{"compound": "Mn2CoIr", "space_group": "P4/mmm, no. 123", "method": "r2SCAN", "remark": "the magnetic order is undecided", "magnetic moment per atom [μB/atom]": 0.4}
{"compound": "Cu2RuWO6", "space_group": "P-1", "method": "r2SCAN", "magnetic moment per atom [μB/atom]": 0.1}